Crystal & Symmetry & Method & Result \\
\hline
tetragonal CoLaSiP & P4/nmm, No. 129 & PBEsol & unit cell dimension a 4.056 Å; c 8.853 Å; ρ 5.858 g/cc; mean nearest-neighbor separation 2.424 Å; mean Si–neighbor distance (5 nearest neighbors) 2.264 Å \\
B19 AuTi & - & PBEsol & total magnetic moment per atom 0.25 μ_B/atom \\